Calculated properties

With r²SCAN+rVV10, we obtain for a freestanding (101)-oriented tetragonal ZrO2 (P42/nmc) thin film with a thickness of 6 cation layers (bare slab, Sc-doped in the central layers, 2 Zr replaced and 1 O removed per 45 Å² cell, indexed to a 3.6 × 3.6 × 5.2 Å cell) (remark: not checked against measurements; the doped film is only metastable; includes a rearrangement of a face) a ΔE_sol for host + bixbyite Sc2O3 → Sc-doped host + monoclinic ZrO2 of 0.521 eV per Sc and a magnitude of the dopant-induced change in the vacuum potential step across the slab of 0.36 eV.